First-principles data

## Ba2InGa3Ge4 [P-4m2]
HSE12s results
D(E) averaged from about 0.4 eV below to about 0.4 eV above E_F: 0.301 states/eV per atom